DFT results

formula & symmetry & case & functional & remark & ΔH_f [eV/atom] & experimental value \\
\hline
Cd4Te3Se & P-43m & - & PET-OMAD-S (machine-learned potential) & - & -0.42 & - \\
HfZr3Se8 & I-42m & - & SevenNet-0+D3(BJ) (machine-learned potential) & - & -1.22 & - \\
In2GaAlP4 & Pm & - & PET-OMat-S (machine-learned potential) & - & -0.37 & - \\
NbOS & Cmmm & - & WC & - & -1.80 & - \\
C40 vanadium disilicide & P6_222 & - & WC & doubtful: it includes the strain energy of another functional's geometry & -0.57 & formation enthalpy -30 kcal/mol (298 K) \\
Pb2HfRuO6 & C2/m & - & SevenNet-l3i5 (machine-learned potential) & - & -1.76 & - \\
LuV2Co2B & Cmm2 & - & PBE & - & -0.23 & - \\
GaAlBi2 & Pmc2_1 & - & r2SCAN & - & 0.00 & - \\
HfGeSi2O8 & Pmmm & - & r2SCAN & - & -2.69 & - \\
Sn3ZnS4 & P3m1 & - & PW91 & doubtful: it relaxed to a cell whose proportions differ from the given one's by over 8% & -0.50 & - \\
Al2AsP & P3m1 & P3m1 order with 17% unlike pairs & PET-OMat-S (machine-learned potential) & - & -0.55 & - \\
Ge5Si9 & R3m & - & PBEsol & doubtful: it includes the strain energy of another functional's geometry & 0.02 & - \\